WGeSi, slab cut parallel to the (100) plane, around 8 angstroms thick, outermost germanium swapped out for palladium; PBEsol; mean NN distance 2.579 angstrom; out-of-plane distance between the outermost atoms 6.687 angstrom; minimum distance d_min from a substitution site to any atom in the rest of the slab 2.623 angstrom
GeBi2Te4 (space group R3m), sheet, 1 layer; rev-vdW-DF2; mean NN distance 3.029 angstrom; out-of-plane distance between the outermost atoms 11.33 angstrom; a-axis length 4.307 angstrom
FeRu (space group No. 227), (001) face, 7.3 Å thick film; PBEsol (remark: not the ground state); mean NN distance 2.447 angstrom; slab thickness between the outermost nuclei 5.360 angstrom; shortest interatomic distance 2.347 angstrom
Au (space group No. 229), (110) face, 9.2 Å thick film; PBEsol; mean NN distance 2.806 angstrom; slab thickness between the outermost nuclei 6.873 angstrom; shortest interatomic distance 2.803 angstrom
Sc2Ni2Sn (space group P4/mbm), (100) surface, 10.5 Å film; PBEsol; mean NN distance 2.559 angstrom; slab thickness between the outermost nuclei 9.051 angstrom; shortest interatomic distance 2.446 angstrom
ordered InP₀.₅Sb₀.₅ (space group No. 156), (11-20) face, 6.6 Å thick film; PBEsol; mean NN distance 2.599 angstrom; slab thickness between the outermost nuclei 5.171 angstrom; shortest interatomic distance 2.503 angstrom
rutile-type IrO₂, (100) face, 4.5 Å thick film; PBEsol; mean NN distance 1.945 angstrom; slab thickness between the outermost nuclei 4.035 angstrom; shortest interatomic distance 1.943 angstrom
CrFeTe₂ (space group No. 164), (10-10) face, 6.9 Å thick film; PBEsol; mean NN distance 2.578 angstrom; slab thickness between the outermost nuclei 5.841 angstrom; shortest interatomic distance 2.549 angstrom
CdI2-type FeCl₂, free-standing 2D crystal, 4 ML; rev-vdW-DF2; mean NN distance 2.450 angstrom; out-of-plane distance between the outermost atoms 20.43 angstrom; mean spacing of neighbouring layers 5.868 angstrom
NbNO (space group No. 109), (110) face, 7.0 Å thick film; PBE; mean NN distance 1.873 angstrom; slab thickness between the outermost nuclei 5.857 angstrom; shortest interatomic distance 1.842 angstrom
NiCu2 (space group Fm-3m), (110) surface, 7.5 Å film; r²SCAN; mean NN distance 2.333 angstrom; slab thickness between the outermost nuclei 5.992 angstrom; shortest interatomic distance 2.323 angstrom
PtNiAl₂ (space group No. 123), (110) face, 6.3 Å thick film; PBEsol; mean NN distance 2.498 angstrom; slab thickness between the outermost nuclei 4.345 angstrom; shortest interatomic distance 2.399 angstrom
VSnS₄ (space group No. 12), free-standing 2D crystal, 2 ML; PBE+D3(BJ) (remark: doubtful: the cells may differ in a second way, such as a distortion that only some of them made, so their differences needn't come from the stated change); mean NN distance 2.391 angstrom
ordered GaP₀.₂₅As₀.₇₅ (space group No. 8), (010) face, 8.0 Å thick film; PBE; mean NN distance 2.418 angstrom; slab thickness between the outermost nuclei 6.651 angstrom; shortest interatomic distance 2.355 angstrom
TlGaPAs (space group No. 160), (11-20) face, 4.1 Å thick film; PBEsol; mean NN distance 2.398 angstrom; slab thickness between the outermost nuclei 2.662 angstrom; shortest interatomic distance 2.317 angstrom
TaWMoP3 (space group Amm2), (010) surface, 6.5 Å film; PBEsol; mean NN distance 2.449 angstrom; slab thickness between the outermost nuclei 5.998 angstrom; shortest interatomic distance 2.378 angstrom
Ti₂HgSn, slab cut parallel to the (110) plane, t_film ≈ 7 Å, surface ∥ parent {101}_tet, Pb replacing the outermost Hg; PBEsol; mean NN distance 2.844 angstrom; out-of-plane distance between the outermost atoms 5.550 angstrom; minimum distance d_min from a substitution site to any atom in the rest of the slab 2.947 angstrom
WMoC (space group No. 119), (100) face, 6.5 Å thick film; PBE; mean NN distance 2.079 angstrom; slab thickness between the outermost nuclei 4.615 angstrom; shortest interatomic distance 2.000 angstrom
Bi₂SbGaTe₆ (space group No. 8), free-standing 2D crystal, 2 ML; rev-vdW-DF2; mean NN distance 2.945 angstrom; out-of-plane distance between the outermost atoms 17.83 angstrom; mean spacing of neighbouring layers 10.22 angstrom
RuFe₂Pd (space group No. 123), (110) face, 8.4 Å thick film; PBEsol (remark: not the ground state); mean NN distance 2.519 angstrom; slab thickness between the outermost nuclei 6.546 angstrom; shortest interatomic distance 2.467 angstrom
InGaAlP3 (space group Cm), (010) surface, 5.9 Å film; PBEsol; mean NN distance 2.370 angstrom; slab thickness between the outermost nuclei 4.508 angstrom; shortest interatomic distance 2.312 angstrom
PdNiSi₄ (space group No. 166), (11-20) face, 7.9 Å thick film; PBEsol; mean NN distance 2.359 angstrom; slab thickness between the outermost nuclei 6.077 angstrom; shortest interatomic distance 2.281 angstrom
SnGeSeTe (space group Pm), sheet, 1 layer; rev-vdW-DF2; mean NN distance 2.729 angstrom; out-of-plane distance between the outermost atoms 8.732 angstrom; a-axis length 4.197 angstrom; length of lattice vector b 4.593 angstrom
In₂GaP₂As (space group No. 44), (100) face, 8.3 Å thick film; PBE; mean NN distance 2.456 angstrom; slab thickness between the outermost nuclei 6.809 angstrom; shortest interatomic distance 2.345 angstrom